Computed values

- SrCu₃InSe₄ (Ama2), on the lattice of SrCu3InS4: HSE06 theoretical lowest direct bandgap 2.051 eV